hydroxylated (-111)-oriented monoclinic HfO2 surface with 2.3 × 10¹⁴ terminal and 2.3 × 10¹⁴ bridging OH per cm², band of the bend of OH bonded to two Hf (the 2nd highest in wavenumber of 4 such; one mode per cell) at the reacting site after the step O-H* + WF6 → O-WF5* + HF, in-plane cell area of 1.3 nm²; r2SCAN+rVV10 (remark: not checked against measurements; the product may have lower forms); IR intensity per cell with the field normal to the surface 2.1 km/mol
amorphous mixed oxide of indium, gallium and zinc in the atomic proportions 2:1:2, O atom (bonded to 2 In and 1 Zn at 2.06 to 2.12 Å), undefected host, quenched structure no. 1; r2SCAN with semicore states (remark: such values missed their lab check; a learned potential made the glass); electric quadrupole coupling constant C_Q of the O-17 nucleus -2.99 MHz
the gas-phase reaction Hf(CH3O)(MeCp)2(CH3) + cyclo[OSiH2OSiH2] → Hf(OSiH2OSiH2CH3)(CH3O)(MeCp)2, second reactant: a molecular model of a siloxane ring of two Si; surface modeled: silica; ωB97X-D3(BJ); ΔS‡(298 K, 1 bar) relative to separated reactants on the singlet surface -198.2 J/(mol K); ZPE contribution to ΔH‡ relative to the separated reactants on the singlet surface 6.4 kJ mol⁻¹
NH adsorbate on the clean (0001) surface of ruthenium, molecular adsorption, coverage 0.99 nm⁻²; r2SCAN+rVV10; distortion energy of the surface on adsorption 0.28 eV; distortion energy of the adsorbate, E_dist,ads 0.01 eV; interaction energy of the strained adsorbate and surface in the distortion/interaction analysis -5.57 eV; nonlocal correlation contribution to the adsorption energy (dispersion) -0.16 eV; zero-point energy change upon adsorption (ΔZPE) 0.19 eV; largest harmonic wavenumber of the adsorbed species 3456 cm⁻¹